DFT results

Task: estimate the r2SCAN+rVV10 result for the band of the Si-O stretch of OH bonded to Si (mixed with the motion of the slab's own bonds; bend of OH bonded to Si; 5 modes per cell) at the reacting site before the step O-H* + HfCl4 → O-HfCl3* + HCl on amorphous SiO2 with 4.1 OH per nm² (1.5 nm² cell) (remark: one small patch, and a learned potential made the glass).
Answer: average length of the stretching bonds 1.619 angstrom, Cartesian force constant of the bonded pair projected onto the bond axis 28.2 eV/Å² and band composition (share of the assigned motion) 61 %